{"compound": "γ-GeMg2O4", "system": "lutetium substitutional on magnesium (LuMg), substitution level 1/8", "method": "r2SCAN+D3(BJ)", "substitution energy [eV]": 0.95}
{"compound": "Pb4Se2SnTe3", "space_group": "Fmm2, #42", "system": "bismuth substitutional on lead (BiPb) (site 3 of 4), substitution level 1/12", "method": "r2SCAN", "remark": "doubtful", "substitution energy [eV]": 1.33}